single Ti adatom on a free-standing 2H-WS2 monolayer biaxially strained by −2% (compressive); hybrid DFT (HSE06) (remark: the same atoms are lower as another defect; such values missed their lab check); charge-state transition level (+1/0) referenced to the VBM: 1.65 eV; charge-state transition level (+1/0) under the CBM: 0.90 eV; position of the +1/0 defect transition level relative to E_vac: -4.38 eV; charge-state transition level (0/−1) referenced to the VBM: 2.68 eV; charge-state transition level (0/−1) under the CBM: -0.13 eV; position of the 0/-1 defect transition level relative to E_vac: -3.35 eV
amorphous In-Ga-Zn-O (In:Ga:Zn = 1:2:1), O atom (neighbours Ga at 1.80 Å (which has 4 O), Zn at 1.90 Å (4 O), Zn at 1.93 Å (4 O)), undefected host, quenched structure no. 6, broadening width 1 eV, energies corrected to reproduce the experimental peak in ZnO; r²SCAN with a full core hole (remark: not checked against measurements; a learned potential made the glass); absolute height of the 1st of 2 peaks in the oxygen K-edge absorption spectrum: 1.21 Mb; absolute height of the 2nd of 2 peaks in the oxygen K-edge absorption spectrum: 0.92 Mb
reaction W((CH3)3CN)2(N(CH3)2)2* → W((CH3)3CN)(N(CH3)2)2* + (CH3)3CN* on Si-terminated tetragonal WSi2(112); rev-vdW-DF2 (remark: this method missed its lab check); activation energy (Ea) relative to the adsorbed reactant state: 2.02 eV; saddle-point energy with respect to the gaseous reactant: -1.09 eV
unfunctionalized (10-10) face of ZnO in the wurtzite structure, surface Zn atom (bonded to H and 3 O; level with the adsorbate-free surface's top heavy atom) beside reacted Si2H6 (split into H4Si2 (on O and Zn) and 2 × H (on Zn)), θ = 0.75 nm⁻²; r²SCAN on r²SCAN+rVV10 geometries (remark: other products may be lower); initial-state Bader charge of Zn (no core hole): 1.19 e; Bader charge on Zn in the core-hole state, including the charge of the hole: 1.75 e
non-crystalline In-Zn oxide of metal composition In:Zn = 1:5, Zn atom (bonded to 4 O; 3.59 Å from the defect) at interstitial H (charge +1; as a hydroxyl; nearest metals Zn at 2.4 Å, Zn at 2.5 Å, Zn at 2.5 Å, Zn at 2.6 Å and Zn at 2.6 Å); LAK on r²SCAN geometries (remark: such values missed their lab check; a learned potential made the glass; includes a lasting rearrangement of the glass); nuclear quadrupole coupling constant C_Q of ⁶⁷Zn: 12.6 MHz
hydroxylated m-HfO2(-111) (terminal OH 2.3 nm⁻², bridging OH 2.3 nm⁻²) with 4.6 nm⁻² of OH then replaced by F, one impact of a neutral 25 eV Ar atom, 0° incidence, line of flight 1.81 Å from O located 0.2 Å under the top and 0.91 Å from O located 1.0 Å under the top, surface temperature 0 K, depths relative to the host's highest atom, below positive; r²SCAN molecular dynamics (remark: one trajectory, not a mean); depth z of the projectile 1.2 fs into the simulation: -3.47 angstrom; depth z of the projectile 7.1 fs into the simulation: -2.82 angstrom; depth z of the projectile 13 fs into the simulation: -2.17 angstrom; depth z of the projectile 18.9 fs into the simulation: -1.53 angstrom; depth z of the projectile 24.9 fs into the simulation: -0.90 angstrom; depth z of the projectile 32.8 fs into the simulation: -0.27 angstrom
amorphous In-Ga-Zn-O (In:Ga:Zn = 2:3:1), O atom (neighbours Ga at 1.83 Å (which has 5 O), Zn at 2.09 Å (5 O), In at 2.10 Å (6 O)), undefected host, quenched structure no. 5, broadening width 1 eV, energies corrected to reproduce the experimental peak in ZnO; LAK with a full core hole on r²SCAN geometries (remark: not checked against measurements; a learned potential made the glass); absolute height of the 1st of 4 peaks in the oxygen K-edge absorption spectrum: 0.99 Mb; absolute height of the 2nd of 4 peaks in the oxygen K-edge absorption spectrum: 0.59 Mb; σ_peak (O K-edge XAS, peak 3 of 4): 0.62 Mb; absolute height of the 4th of 4 oxygen K-edge XAS peaks: 0.38 Mb
bixbyite O3Sc2, zirconium atom occupying a scandium lattice site, 6-fold O-coordinated Sc site, mean distance 2.12 Å, total magnetic moment 0 μB for q = +1 and 1 μB for q = 0; DD-r²SCAN (remark: one charge is never the lowest (negative U)); charge-state transition level (+1/0) referenced to the VBM: 5.80 eV; charge-state transition level (+1/0) under the CBM: 0.91 eV
uncovered AlN(10-10), band of the antisymmetric C-H stretch of CH3 bonded to N (the highest in wavenumber of 3 such; one mode per cell) at the reacting site after the step Hf(NMe2)4 → Hf(NMe2)3* + NMe2*, cell area 0.9 nm²; DFT (PBEsol) (remark: the product may have lower forms); harmonic frequency: 2995 cm-1
the reaction Ru(C6H6)(chd)* → Ru(cyclo[CCHCHCHCHCH])(chd)* + H* on Ru(0001) precovered with 7.5 CO per nm², 1.59 nm² cell, chd: 1,3-cyclohexadiene; rev-vdW-DF2 (remark: this method missed its lab check on clean surfaces' barriers; any barrier to entering the layer is left out); saddle-point energy with respect to the gaseous reactant: -0.98 eV
bulk AlAs (F-43m) in which Zn substitutes for 6.25% of the Al (N_Zn = 1.4×10²¹ cm⁻³), without spin-orbit coupling, periodic arrangement of neutral dopant atoms, undoped bulk r2SCAN cell dimensions; TASK on r²SCAN geometries (remark: not checked against measurements); zone-folding-corrected Fermi velocity ratio vF(doped)/vF(undoped band): 1.01; Fermi-surface spectral weight of the unfolded band: 74 %; Zn contribution to the band at the Fermi level: 6.4 %; band weight on replaced host atom (undoped, at FS): 1.0 %
diamond-cubic Ge (space group Fd-3m), P on Ge's site next to interstitial O, at the measured lattice, charge +1, Cs symmetry, local vibrational mode: the 3rd highest of 4; RPBE; vibrational wavenumber in the harmonic approximation using a cell with 64 sites and a single k point: 375 cm-1
low-cristobalite SiO2(101) carrying 4.9 single (Q³) SiOH groups per 100 Å², reaction O-AlMe(OiPr)* + H2O2 → O-Al(OMe)(OiPr)* + H2O (oxidant's insertion; following O-H* + AlMe2(OiPr) → O-AlMe(OiPr)* + CH4; the grafted Al is bonded to one O and one OH of the surface), 1.63 nm² supercell; r²SCAN+rVV10 (remark: not checked against measurements); pre-reaction adsorption energy (negative = energetically favorable): -0.86 eV; E(separated products) − E(separated reactants): -3.76 eV; net energy change from isolated reactants to isolated products at the most favorable site examined: -3.84 eV; E(adsorbed products before desorption) − E(separated reactants): -4.34 eV; desorption energy of the gaseous byproduct: 0.58 eV
clean β-Ga2O3(010) surface, C atom (in CHO2; bonded to H and 2 O) of reacted HCOOH (split into CHO2 (on Ga) and H (on O)), θ = 0.73 nm⁻²; HSE06 ΔSCF on r²SCAN+rVV10 geometries (remark: not checked against measurements; the surface is metastable, as it has a lower form; other products may be lower; less sure, as electrons probably drifted into a level that the hole pulls down); C 1s XPS chemical shift with respect to C bound to H and 2 O in gas-phase HCOOH: -0.42 eV
gaseous LaH(OEt)2, name: diethoxohydridolanthanum; G0W0@ωB97X-D3(BJ)//ωB97X-D3(BJ) (remark: not checked against measurements); ionization energy of occupied level 7, counted from the highest, degenerate levels grouped: 14.8 eV; ionization energy of occupied level 8, counted from the highest, degenerate levels grouped: 15.1 eV; ionization energy of occupied level 9, counted from the highest, degenerate levels grouped: 15.6 eV; ionization energy of occupied level 10, counted from the highest, degenerate levels grouped: 19.6 eV; ionization energy of occupied level 11, counted from the highest, degenerate levels grouped: 23.2 eV; ionization energy of occupied level 12, counted from the highest, degenerate levels grouped: 25.3 eV
hexagonal 2H-WSe2 (P63/mmc) with Se sites 2.08% occupied by P (6.7×10²⁰ dopants/cm³), layered bulk crystal, periodic neutral dopants, pristine r2SCAN+rVV10 cell, no SOC; HSE06 on r²SCAN+rVV10 geometries (remark: not checked against measurements; the sampled k-points may miss some valleys); distance of EF below the VB edge (undoped host, equal number of holes, jellium countercharge): 0.310 eV